DFT results

* Tl8Si3Te3S7 (space group P1): r²SCAN+rVV10 crystal density 6.19 g/cm³, ΔE vs. competing phases 76 meV atom⁻¹, cohesive energy per atom 3.47 eV/atom
* RaMg2Bi2 (space group P-3m1): r²SCAN+rVV10 net magnetic moment μ 0.00 μ_B/atom